Q: What does r2SCAN+rVV10 shifted to the HSE06 gap give for beryllium selenide (BeSe) in P4/nmm?
A: The index of refraction at 589 nm for light polarized perpendicular to the c-axis is 2.42 and the n (E ∥ c, λ = 589 nm) is 2.30.

Q: What does r2SCAN+rVV10 shifted to the HSE06 gap give for Na3UGe2Se6 in C2/m?
A: The refractive index at 589 nm normal to the ab plane is 2.87, the n (λ = 589 nm, E at 11° to b) is 3.54 and the n(589 nm) at 11° from the a axis is 3.58.

Task: estimate the r2SCAN shifted to the HSE06 gap result for potassium praseodymium palladium oxide (KPrPdO3) in C2/m.
Answer: refractive index n for 589 nm light polarised at 3° to the c axis 2.03, refractive index at 589 nm for light polarized almost perpendicular to the bc plane 2.30 and b-axis refractive index at 589 nm 2.41

Task: estimate the r2SCAN+rVV10 shifted to the HSE06 gap result for RbKGeSe2S in C2/m.
Answer: b-axis refractive index at 589 nm 2.14, n(589 nm) at 11° from the a axis 2.17 and refractive index n for 589 nm light polarised at 24° to the c axis 2.25